We ran r2SCAN+rVV10 on NaLiBa4O2 (space group I422) and found that its density is 3.01 g/cm³, its energy above competing phases is 43 meV/atom, its cohesive energy is 3.57 eV/atom and its states at Fermi level is 0.68 per eV per atom.
We ran r2SCAN+rVV10 on monoclinic Li$_5$P$_3$Ti (space group No. 12) and found that its density is 1.91 g/cm³, its energy above competing phases is 19 meV/atom and its cohesive energy is 3.50 eV/atom.